Computed values

PaTi6Sn4 [R-3m, No. 166] by r²SCAN → local magnetic moment on Pa -0.88 μB, local magnetic moment on Ti 0.74 μB
SrCo2Sb2 [I4/mmm, No. 139] by r2SCAN + spin-orbit coupling → Co orbital moment for magnetization along the c axis 0.057 μB, orbital moment of Co for a-axis magnetisation 0.055 μB
SrZnGe3 [I4mm] by r²SCAN → bulk modulus B 61 GPa
ordered BaZn2Ge0.5Si1.5 [P-4m2, No. 115] by r²SCAN → E_f -0.34 eV per atom